Computed values

Within r2SCAN, LiBeP [P4/nmm, tetragonal] is found to have a static permittivity behind the polarons of 14.6.
calcite-type InBO3 was studied in r2SCAN, where its static permittivity behind the polarons equals 9.4.
Within r2SCAN, Mg2Zn3Se5 [I-4m2] is found to have a static permittivity behind the polarons of 8.3.
Within r2SCAN, zinc-blende ZnSe [F-43m, cubic] is found to have a static permittivity behind the polarons of 9.5.